First-principles data

W3TaSi5 [Cm] | r2SCAN meta-GGA | average nearest-neighbor distance at the 10-coordinate Ta site: 2.753 angstrom
HfTi2TaSi8 [Pm] | r2SCAN meta-GGA | average nearest-neighbor distance at the 10-coordinate Ta site: 2.722 angstrom
NbTa2Si6 [C2/m] | DFT (PBE) | average nearest-neighbor distance at the 10-coordinate Ta site: 2.710 angstrom
TaW2MoSi8 [P2/m] | r2SCAN meta-GGA | average nearest-neighbor distance at the 10-coordinate Ta site: 2.636 angstrom
W2TaGeSi5 [Cm] | DFT (PBE) | average nearest-neighbor distance at the 10-coordinate Ta site: 2.687 angstrom
TaW2SiGe5 [Cm] | DFT (PBEsol) | average nearest-neighbor distance at the 10-coordinate Ta site: 2.711 angstrom
Ta2MoGeSi5 [Cm] | DFT (PBEsol) | average nearest-neighbor distance at the 10-coordinate Ta site: 2.683 angstrom